Computed values

Within DD-RSH-CAM, Ga on Sb's site in BiSbTe3 [P2/m] (an ordered alloy) is found to have a distance from the Ga atom to its nearest neighbour, Te (charge 0) of 2.69 Å, a displacement of the Ga atom from the lattice site (charge 0) of 0.64 Å, a distance from the Ga atom to its nearest neighbour, Te (charge -2) of 3.03 Å and a displacement of the Ga atom from the lattice site (charge -2) of 0.02 Å.